First-principles data

According to DD-r2SCANH with spin-orbit coupling, cubic AlLaO$_{3}$ in Pm-3m has an excess of the least direct gap over the band gap by DD-r2SCANH of 0.12 eV.